SnI2Br2 [C2/c]; r2SCAN+rVV10; formation energy from the elements: -0.57 eV per atom
α-K2AgF4; r2SCAN; formation energy from the elements: -2.30 eV per atom
BaPtGe [P213]; r2SCAN; formation energy from the elements: -1.02 eV per atom
Sn3Se3S [P21/m]; r2SCAN; formation energy from the elements: -0.42 eV per atom